DFT results

We ran hybrid DFT (HSE06) on N on C's site next to a vacancy of C in 3C-SiC (space group F-43m) (in the lowest form on its migration path) (remark: a rival form or path lies close; the pair may not be bound; not checked against measurements) and found that its relaxation volume in charge state +2 with the Fermi level at the valence band maximum is -4.1 Å^3 and its relaxation volume in charge state +2 with the Fermi level at the conduction band minimum is -5.0 Å^3.
When helium at an interstitial site in m-HfO2 (at the global minimum of its migration energy profile) is calculated with hybrid DFT (HSE06) (remark: not checked against measurements), the defect relaxation volume for q = 0 is 2.3 Å^3.